Formula	Case	Method	Height gain of the AlF after 8.52 fs [Å]	Height gain of the AlF after 19.58 fs [Å]	Height gain of the AlF after 32.18 fs [Å]	Height gain of the AlF after 53.89 fs [Å]	Height gain of the AlF after 78.13 fs [Å]	Height gain of the AlF after 104.22 fs [Å]
initially bare Al(111), then modified (added F: 7.3 per nm²)	recoil ejection of AlF from the surface, kick along the outward normal to the group AlF as a whole, which has 3 Al-F bonds to the surface and whose Al lies 1.58 Å below the highest atom, 0.83 nm² cell at 0 K, one trajectory after a recoil of 9.413 eV	r²SCAN molecular dynamics	0.52	1.06	1.51	2.03	2.55	3.04